MoSeTe, sheet by LDA (remark: doubtful) -> electron affinity 4.4 eV
ScBi2GaO6 (R3), -1% uniaxial strain along [0001] by PBE -> energy relative to the unstrained cell 0.548 meV/atom, uniaxial stress, positive in tension -1.331 GPa